{"compound": "Ag3In3Al", "space_group": "R-3", "method": "r2SCAN", "calculated band gap [eV]": 0.0}
{"compound": "YPd6Ga4", "space_group": "P-6m2", "method": "r2SCAN", "shear modulus [GPa]": 42, "Young's modulus [GPa]": 115}